First-principles data

[r²SCAN] PbFCl-type calcium hydride chloride in No. 129: high-frequency relative permittivity = 3.55, ε_ion = 6.22, n = 1.88, birefringence = 0.009, sub-gap reflectivity R = 0.094, clamped-ion polarisability = 5.49 Å³ per formula unit
[r²SCAN] ZrCuSiP in No. 129: average linear thermal expansivity at T = 300 K = 10.0 ppm/K, mean coefficient of linear thermal expansion from 300 to 1000 K = 10.8 ppm/K, mean linear CTE at 300 K (full QHA) = 10.5 ppm/K, thermodynamic Gruneisen parameter (300 K) = 1.75, rate of pressure rise with temperature at constant volume at 300 K = 4.3 MPa/K, ΔVZP/V_static = 0.54 % of volume
[r2SCAN and r2SCAN+rVV10] CsHoSiS4 in P212121: index of refraction for a-polarized light = 2.160, index of refraction for b-polarized light = 2.120, index of refraction for c-polarized light = 1.953
[r2SCAN + spin-orbit coupling] CuAuGa2S4 in No. 82 (remark: The undoped crystal's own electrons and holes change the coefficient by 10 μV/K or more up to 10¹⁹ per cm³ at 900 K, and the second set's often at heavier doping and lower temperature too. Those values hang on the gap, and on giving electrons and holes the same relaxation time. r2SCAN usually makes a gap too narrow. HSE06 gives these bands a gap of 1.59 eV): conductivity-to-relaxation-time ratio (undoped, a direction, 600 K) = 0.0027 ×10¹⁸ per Ω m s, conductivity-to-relaxation-time ratio (undoped, a direction, 900 K) = 0.066 ×10¹⁸ per Ω m s, intrinsic σ/τ along c at 600 K = 0.0029 ×10¹⁸ per Ω m s, intrinsic σ/τ along c at 900 K = 0.070 ×10¹⁸ per Ω m s
[r2SCAN + spin-orbit coupling] CaIn2P2 in No. 194 (remark: The undoped crystal's own electrons and holes change the coefficient by 10 μV/K or more up to 10¹⁸ per cm³ at 900 K, and the second set's often at heavier doping and lower temperature too. Those values hang on the gap, and on giving electrons and holes the same relaxation time. r2SCAN usually makes a gap too narrow. HSE06 gives these bands a gap of 1.12 eV): Seebeck coefficient along a at zero doping and T = 600 K = -343 uV/K, Seebeck coefficient along a at zero doping and T = 900 K = -263 uV/K, intrinsic Scc(600 K) = 347 uV/K, intrinsic Scc(900 K) = 271 uV/K
[r²SCAN] Sc2O2S in P-3m1, at 300 K: median mean free path Λ of thermal energy carriers = 23 nm, median speed of heat-carrying phonons = 3.9 km s⁻¹, median relaxation time τ of the heat carriers = 5.5 ps
[r2SCAN + spin-orbit coupling] IrBr3 (iridium tribromide) in No. 12, conduction electrons: (PF/τ)_max (300 K) = 22 ×10¹⁰ W/(m K² s), (PF/τ)_max (600 K) = 35 ×10¹⁰ W/(m K² s), (PF/τ)_max (900 K) = 39 ×10¹⁰ W/(m K² s)
[r2SCAN+U] trigonal Mn3B7O13F boracite, at 300 K: phonon thermal conductivity = 9.4 W/(m·K), isotopically pure κph = 9.4 W/(m·K), lattice thermal conductivity κL for 100 nm grains = 4.9 W/(m·K), thermal diffusivity α (lattice only) = 4.0 mm²/s, heat capacity at constant volume (Cv) = 2.36 MJ/(m³ K), heat-capacity-weighted mean anharmonic linewidth relative to frequency (%) = 0.88
[r2SCAN + spin-orbit coupling] Rb2SiAs2 in No. 72: σ/τ (undoped, 900 K) = 0.0022 ×10¹⁸ per Ω m s
[r2SCAN+rVV10] GeTe2F12 in No. 58, at 300 K: upper cut-off frequency enclosing 50% of the integrated spectral thermal conductivity κ(ω) for 100 nm grains = 34 cm^-1, upper cut-off frequency enclosing 90% of the integrated spectral thermal conductivity κ(ω) for 100 nm grains = 365 cm^-1
[r²SCAN] Sr3ZnTa2O9 (strontium zinc tantalate) in No. 164 (remark: has imaginary modes): high-frequency relative permittivity = 4.20, n = 2.05, birefringence = 0.016, sub-gap reflectivity R = 0.119, clamped-ion polarisability = 23.9 Å³ per formula unit, wavenumber of the highest-lying longitudinal polar phonon = 875 cm^-1
[r2SCAN+U] Ca2ZrWO6 in No. 14: rms displacement of W along the a axis at 298 K = 0.053 angstrom, b-axis RMS displacement of W at 298 K = 0.051 angstrom, W c-axis RMS displacement at 298 K = 0.054 angstrom, rms displacement of O along the a axis at 298 K = 0.083 angstrom, b-axis RMS displacement of O at 298 K = 0.082 angstrom, O c-axis RMS displacement at 298 K = 0.085 angstrom
[r²SCAN] LaNi2AsN in No. 63: root-mean-square displacement of La along one axis at 0 K = 0.033 angstrom, root-mean-square displacement of Ni along one axis at 0 K = 0.043 angstrom, root-mean-square displacement of As along one axis at 0 K = 0.037 angstrom, root-mean-square displacement of N along one axis at 0 K = 0.060 angstrom
[r²SCAN] HfRuIrIn in No. 216: free-carrier plasma frequency = 1.6 eV, vF,rms = 0.39 ×10⁶ m/s, N(EF) for both spins = 0.10 per eV per atom, λ = 0.03, electron–phonon transport coupling constant λtr = 0.04, energy below which phonons contribute 50% of the transport coupling constant λtr = 18 meV
[HSE06 + spin-orbit coupling] ZnPt3O6 in Cmmm: intrinsic charge-carrier density (ni, 600 K) = 5.2e+15 per cm³, intrinsic charge-carrier density (ni, 900 K) = 4.1e+17 per cm³
[r2SCAN+U+rVV10 and HSE06] MnMoTeO6 in No. 18: static εr = 17.1
[HSE] ErH3 (erbium(III) hydride) in No. 165: Seebeck coefficient along a at zero doping and T = 300 K = 15 uV/K, Seebeck coefficient along a at zero doping and T = 600 K = 10 uV/K, Seebeck coefficient along a at zero doping and T = 900 K = 9 uV/K, intrinsic Scc(300 K) = 67 uV/K, intrinsic Scc(600 K) = 47 uV/K, intrinsic Scc(900 K) = 41 uV/K
[r²SCAN] Y6MoO12 in No. 148: specific heat capacity at 300 K = 0.464 J/g·K
[HSE06 + spin-orbit coupling] SrCu2GeS4 in No. 154, conduction electrons: thermopower at 600 K for a doping level of 1e+18 cm⁻³ = -601 uV/K, thermopower at 600 K for a doping level of 1e+19 cm⁻³ = -403 uV/K, thermopower at 600 K for a doping level of 1e+20 cm⁻³ = -213 uV/K, thermopower at 600 K for a doping level of 1e+21 cm⁻³ = -66 uV/K
[r²SCAN] CoPd2Te2 in Ibam: root-mean-square displacement of Co along one axis at 298 K = 0.079 angstrom, root-mean-square displacement of Pd along one axis at 298 K = 0.098 angstrom, root-mean-square displacement of Te along one axis at 298 K = 0.082 angstrom
[r2SCAN+rVV10] ZrS2 (zirconium(IV) sulfide) in No. 166, at 300 K: median mean free path Λ of thermal energy carriers = 68 nm, median speed of heat-carrying phonons = 3.7 km s⁻¹, median relaxation time τ of the heat carriers = 17 ps
[r²SCAN] CoAl2Si2 in C2/m: dω_max/dP = 4.9 cm-1/GPa, Grüneisen parameter of the highest-frequency mode = 1.48, minimum mode Grüneisen parameter γ_min (ω ≥ 50 cm-1) = 1.2, K0 = 133 GPa
[r2SCAN+rVV10] Cd4Te2SeS in No. 121: Cd c-axis RMS displacement at 298 K = 0.150 angstrom, rms thermal displacement of Cd atoms normal to the c axis at 298 K = 0.151 angstrom, Te c-axis RMS displacement at 298 K = 0.127 angstrom, rms thermal displacement of Te atoms normal to the c axis at 298 K = 0.134 angstrom, Se c-axis RMS displacement at 298 K = 0.138 angstrom, rms thermal displacement of Se atoms normal to the c axis at 298 K = 0.126 angstrom
[r2SCAN+rVV10] BeCdSn2As4 in No. 121, at 300 K: upper cut-off frequency enclosing 50% of the integrated spectral thermal conductivity κ(ω) for 100 nm grains = 62 cm^-1, upper cut-off frequency enclosing 90% of the integrated spectral thermal conductivity κ(ω) for 100 nm grains = 161 cm^-1
[r²SCAN] double perovskite Sr2NdBiO6, at 300 K: median mean free path Λ of thermal energy carriers = 30 nm, median speed of heat-carrying phonons = 2.7 km s⁻¹, median relaxation time τ of the heat carriers = 8.1 ps
[r²SCAN] rock-salt CdS in Fm-3m: phonon contribution to the Helmholtz free energy (T = 50 K) = 26 meV atom⁻¹, phonon contribution to the Helmholtz free energy (T = 100 K) = 20 meV atom⁻¹, phonon contribution to the Helmholtz free energy (T = 200 K) = -3 meV atom⁻¹, phonon contribution to the Helmholtz free energy (T = 298 K) = -37 meV atom⁻¹, phonon contribution to the Helmholtz free energy (T = 600 K) = -186 meV atom⁻¹, phonon contribution to the Helmholtz free energy (T = 1000 K) = -443 meV atom⁻¹
[r²SCAN] Al2SiSe in No. 122: C11 = 96.5 GPa, C12 = 51.8 GPa, C13 = 48.0 GPa, C33 = 103 GPa, C44 = 45.3 GPa, C66 = 48.5 GPa
[r2SCAN and HSE06] BaAgPdF6 in P1 (remark: signs depend on the cell's orientation): piezo constant e11 = -0.06 C m⁻², piezo constant e12 = -0.31 C m⁻², piezo constant e13 = -0.23 C m⁻², piezo constant e14 = 0.01 C m⁻², piezo constant e15 = 0.04 C m⁻², piezo constant e16 = 0.10 C m⁻²
[HSE06 + spin-orbit coupling] aphthitalite (tripotassium sodium disulfate), conduction electrons: thermopower at 600 K for a doping level of 1e+18 cm⁻³ = -496 uV/K, thermopower at 600 K for a doping level of 1e+19 cm⁻³ = -300 uV/K, thermopower at 600 K for a doping level of 1e+20 cm⁻³ = -126 uV/K
[r2SCAN+U] MnIn2F6 in No. 2, at 300 K: frequency at 50% cumulative lattice thermal conductivity = 48 cm^-1, frequency at 90% cumulative lattice thermal conductivity = 218 cm^-1
[r²SCAN] LiAlSi4O10 petalite: average Li vibrational frequency ωav = 426 cm^-1, average Al vibrational frequency ωav = 499 cm^-1, average Si vibrational frequency ωav = 612 cm^-1, average O vibrational frequency ωav = 526 cm^-1
[r²SCAN] Y2PdO4 in Pbca: heat capacity per unit mass at constant volume and 298 K = 0.401 J/g·K